{"formula": "As2 Bi1 Sb1 Ti2", "sg": "Cm, #8", "xc": "HSE06", "average DOS within approximately ±0.4 eV of the Fermi level [states/eV per atom]": 0.220, "E_mix (ref. Ti2BiSb3 and Ti2BiAs3, both Fmm2) [meV per atom]": 10.02}
{"formula": "C1 N5 Ti5 V1", "sg": "P3m1, #156", "xc": "r2SCAN", "average DOS within approximately ±0.4 eV of the Fermi level [states/eV per atom]": 0.432}
{"formula": "Al2 Fe1 Rh3", "sg": "P4/mmm, #123", "xc": "LDA", "average DOS within approximately ±0.4 eV of the Fermi level [states/eV per atom]": 0.542, "spin polarization near EF [%]": -46.77, "largest local magnetic moment (spin contribution) [μ_B]": 2.984}
{"formula": "Ba1 O3 Y2", "sg": "C2/m, #12", "xc": "PBEsol+U", "average DOS within approximately ±0.4 eV of the Fermi level [states/eV per atom]": 0.356}
{"formula": "Co4 Dy1 Ti4 Y1", "sg": "Cmmm, #65", "xc": "r2SCAN", "average DOS within approximately ±0.4 eV of the Fermi level [states/eV per atom]": 0.946, "spin polarization near EF [%]": 13.74, "largest local magnetic moment (spin contribution) [μ_B]": 1.444}
{"formula": "Ir3 Rh3 Ta2 V1 Zn3", "sg": "Imm2, #44", "xc": "vdW-DF2", "average DOS within approximately ±0.4 eV of the Fermi level [states/eV per atom]": 0.526, "E_mix (ref. TaIrRhZn and VIrRhZn, both I-4m2) [meV per atom]": 1.006}
{"formula": "S2 Sc1 Y1", "sg": "Cm, #8", "xc": "PBEsol", "average DOS within approximately ±0.4 eV of the Fermi level [states/eV per atom]": 0.344, "highest zone-center phonon frequency of the computed cell [1/cm]": 349.3}
{"formula": "As2 Cu1 O4", "sg": "P4/ncc, #130", "xc": "LDA", "remark": "not the ground state", "average DOS within approximately ±0.4 eV of the Fermi level [states/eV per atom]": 0.246, "spin polarization near EF [%]": 3.91, "largest local magnetic moment (spin contribution) [μ_B]": 0.400}
{"formula": "ScInTe2", "sg": "C2/m", "xc": "WC", "average DOS within approximately ±0.4 eV of the Fermi level [states/eV per atom]": 0.352}
{"formula": "Pt6 Si4 Ti1", "sg": "P-6m2, #187", "xc": "optB88-vdW", "average DOS within approximately ±0.4 eV of the Fermi level [states/eV per atom]": 0.515}
{"formula": "Co1 Cu10 Pt1", "sg": "C2/m, #12", "case": "at 6 GPa", "xc": "HSE06", "average DOS within approximately ±0.4 eV of the Fermi level [states/eV per atom]": 0.227, "spin polarization near EF [%]": -4.90, "largest local magnetic moment (spin contribution) [μ_B]": 1.996}
{"formula": "Ni4 Pd1 Sc1", "sg": "F-43m, #216", "xc": "SCAN+rVV10", "average DOS within approximately ±0.4 eV of the Fermi level [states/eV per atom]": 1.137}
{"formula": "Co2 Ir3", "sg": "I4/mmm, #139", "xc": "optB88-vdW", "average DOS within approximately ±0.4 eV of the Fermi level [states/eV per atom]": 1.316, "spin polarization near EF [%]": -3.71, "largest local magnetic moment (spin contribution) [μ_B]": 0.775}
{"formula": "V4AlZn5", "sg": "P1", "xc": "r2SCAN", "average DOS within approximately ±0.4 eV of the Fermi level [states/eV per atom]": 0.552, "Voigt–Reuss–Hill shear modulus [GPa]": 37.27, "Hill-averaged Young's modulus [GPa]": 102.5, "Poisson's ratio νH in the Hill approximation": 0.376, "longitudinal sound speed in the polycrystalline material [km s⁻¹]": 5.267, "isotropic aggregate VS [km s⁻¹]": 2.350}
{"formula": "Ba1 Cu2 Sb2 Sr1", "sg": "Imm2, #44", "xc": "PBEsol", "average DOS within approximately ±0.4 eV of the Fermi level [states/eV per atom]": 0.227, "highest zone-center phonon frequency of the computed cell [1/cm]": 190.7, "E_mix (ref. BaCuSb and SrCuSb, both P63/mmc) [meV per atom]": 7.820}
{"formula": "N6 V1 Zr5", "sg": "P-3m1, #164", "xc": "HSE06", "remark": "not the ground state; doubtful", "average DOS within approximately ±0.4 eV of the Fermi level [states/eV per atom]": 0.345}
{"formula": "Ca4 Zn1", "sg": "I4/mmm, #139", "xc": "optB88-vdW", "average DOS within approximately ±0.4 eV of the Fermi level [states/eV per atom]": 1.022}
{"formula": "As1 Ca2 Ge4 P3", "sg": "Pm, #6", "xc": "HSE06", "average DOS within approximately ±0.4 eV of the Fermi level [states/eV per atom]": 0.061}
{"formula": "Bi1 La1 Y1", "sg": "Fmmm, #69", "xc": "HISS", "average DOS within approximately ±0.4 eV of the Fermi level [states/eV per atom]": 0.726}
{"formula": "LaYNb4Ru6", "sg": "I4/mmm", "xc": "WC", "average DOS within approximately ±0.4 eV of the Fermi level [states/eV per atom]": 0.733}
{"formula": "Pd4 W1", "sg": "I4/m, #87", "xc": "WC", "average DOS within approximately ±0.4 eV of the Fermi level [states/eV per atom]": 0.701}
{"formula": "La3 N2 S1", "sg": "C2/m, #12", "xc": "r²SCAN+SOC", "average DOS within approximately ±0.4 eV of the Fermi level [states/eV per atom]": 0.252}
{"formula": "In1 O1 Sn3", "sg": "Pm-3m, #221", "xc": "r²SCAN+D3(BJ)", "average DOS within approximately ±0.4 eV of the Fermi level [states/eV per atom]": 0.351}
{"formula": "Au1 In1 Pd1", "sg": "F-43m, #216", "xc": "HSE06", "average DOS within approximately ±0.4 eV of the Fermi level [states/eV per atom]": 0.363, "highest zone-center phonon frequency of the computed cell [1/cm]": 163.0}